Calculated properties

crystal	symmetry	case	method	remark	result
stibnite Sb2S3	Pnma	P on S's site, on the 4c site with 3 Sb neighbours at a mean 2.72 Å	r2SCAN+rVV10 with HSE06 band edges	an unsure finite-size correction; this method missed its lab check	ε(5+/-) − E$_{v}$ 0.66 eV; E$_{c}$ − ε(5+/-) 1.16 eV
a shorted capacitor of polar (Pca21) HfO2 (001) between N-ended TiN(111) electrodes	-	8 cation planes thick, rock-salt TiN strained to fit the film, abrupt single-domain model, polarization counted from cubic fluorite	LDA on r2SCAN+rVV10 geometries	the same calculation in HSE06 missed its lab check; an electrode reconstructed	conduction-band offset from the electrode Fermi level (P away from the interface) 2.53 eV; electron injection barrier at the electrode to which the polarization points 4.29 eV; hole barrier Φ$_{h}$ at the interface with negative bound polarization charge 1.88 eV; p-type Schottky barrier with polarisation pointing towards the interface 0.12 eV